DFT results

compound; space group; functional; result
orthorhombic Zn4Ge3Mo3O16; Pmc2_1, #26; r2SCAN with independent particles and HSE06's gap, at long wavelengths; "independent-particle birefringence Δn in the long-wavelength limit 0.321; static refractive index in the independent-particle approximation 2.27"
rhombohedral KSb(PO4)2; R-3, #148; r2SCAN with independent particles and HSE06's gap, at long wavelengths; "independent-particle birefringence Δn in the long-wavelength limit 0.048; static refractive index in the independent-particle approximation 1.62"
monoclinic HgWO4 (mercuric tungstate); C2/c, #15; r2SCAN with independent particles and HSE06's gap, at long wavelengths; "independent-particle birefringence Δn in the long-wavelength limit 0.235; static refractive index in the independent-particle approximation 2.17"
tetragonal Ba2Zn2As2O; P-4m2, #115; r2SCAN with independent particles and r2SCAN's gap, at long wavelengths; "independent-particle birefringence Δn in the long-wavelength limit 0.291; static refractive index in the independent-particle approximation 3.09"
monoclinic KGeSiH; C2/m, #12; r2SCAN with independent particles and r2SCAN's gap, at long wavelengths; "independent-particle birefringence Δn in the long-wavelength limit 0.695; static refractive index in the independent-particle approximation 2.99"
monoclinic Zn2MoO4(TeO3); P2_1, #4; r2SCAN with independent particles and HSE06's gap, at long wavelengths; "independent-particle birefringence Δn in the long-wavelength limit 0.025; static refractive index in the independent-particle approximation 2.00"
orthorhombic AsSI (arsenic sulfoiodide); Pna2_1, #33; r2SCAN+rVV10 with independent particles and r2SCAN+rVV10's gap, at long wavelengths; "independent-particle birefringence Δn in the long-wavelength limit 0.454; static refractive index in the independent-particle approximation 2.88"
Mo2Sb3O9(BO3); P1; r2SCAN with independent particles and HSE06's gap, at long wavelengths; "independent-particle birefringence Δn in the long-wavelength limit 0.124; static refractive index in the independent-particle approximation 2.14"
Ag2ZnSnS4; I-4; r2SCAN with independent particles and r2SCAN's gap, at long wavelengths; "independent-particle birefringence Δn in the long-wavelength limit 0.025; static refractive index in the independent-particle approximation 2.68"
triclinic ZnP2S3; P-1, #2; r2SCAN+rVV10 with independent particles and HSE06's gap, at long wavelengths; "independent-particle birefringence Δn in the long-wavelength limit 0.505; static refractive index in the independent-particle approximation 2.65"
Sr4Al6O12Te sodalite; -; r2SCAN with independent particles and HSE06's gap, at long wavelengths; "independent-particle birefringence Δn in the long-wavelength limit 0.000; static refractive index in the independent-particle approximation 1.72"
rhombohedral Cs2Re2S5; R-3c, #167; r2SCAN+rVV10 with independent particles and HSE06's gap, at long wavelengths; "independent-particle birefringence Δn in the long-wavelength limit 0.031; static refractive index in the independent-particle approximation 2.48"
monoclinic CsBr4Cl; P2_1/m, #11; r2SCAN+rVV10 with independent particles and HSE06's gap, at long wavelengths; "independent-particle birefringence Δn in the long-wavelength limit 0.714; static refractive index in the independent-particle approximation 2.10"
hexagonal Mo3Se2S4; P-62m, #189; r2SCAN+rVV10 with independent particles and HSE06's gap, at long wavelengths; "independent-particle birefringence Δn in the long-wavelength limit 0.804; static refractive index in the independent-particle approximation 3.28"
orthorhombic SiP2; Pnma; r2SCAN with independent particles and HSE06's gap, at long wavelengths; "independent-particle birefringence Δn in the long-wavelength limit 0.314; static refractive index in the independent-particle approximation 2.88"
RbSnBr3; R3c; r2SCAN+rVV10 with independent particles and HSE06's gap, at long wavelengths; "independent-particle birefringence Δn in the long-wavelength limit 0.086; static refractive index in the independent-particle approximation 2.08"
LiCa3NbN4; I41/a; r2SCAN with independent particles and HSE06's gap, at long wavelengths; "independent-particle birefringence Δn in the long-wavelength limit 0.084; static refractive index in the independent-particle approximation 2.24"
monoclinic germanium monophosphide; C2/m, #12; r2SCAN+rVV10 with independent particles and G0W0's gap, at long wavelengths; "independent-particle birefringence Δn in the long-wavelength limit 0.042; static refractive index in the independent-particle approximation 3.35"
SrCuSeF; P4/nmm; r2SCAN+rVV10 with independent particles and HSE06's gap, at long wavelengths; "independent-particle birefringence Δn in the long-wavelength limit 0.133; static refractive index in the independent-particle approximation 2.31"
trigonal Ba3Ti3O6(BO3)2; P31m, #157; r2SCAN with independent particles and HSE06's gap, at long wavelengths; "independent-particle birefringence Δn in the long-wavelength limit 0.090; static refractive index in the independent-particle approximation 2.01"
orthorhombic RbBr3 (rubidium tribromide); Pnnm, #58; r2SCAN with independent particles and HSE06's gap, at long wavelengths; "independent-particle birefringence Δn in the long-wavelength limit 0.555; static refractive index in the independent-particle approximation 1.95"
orthorhombic Na4TiS4; Pnma, #62; r2SCAN+rVV10 with independent particles and HSE06's gap, at long wavelengths; "independent-particle birefringence Δn in the long-wavelength limit 0.037; static refractive index in the independent-particle approximation 2.06"
SrGe2S5; Fd-3m; r2SCAN+rVV10 with independent particles and HSE06's gap, at long wavelengths; independent-particle birefringence Δn in the long-wavelength limit 0.000
triclinic TiNbSbO6; P-1, #2; r2SCAN with independent particles and HSE06's gap, at long wavelengths; "independent-particle birefringence Δn in the long-wavelength limit 0.096; static refractive index in the independent-particle approximation 2.34"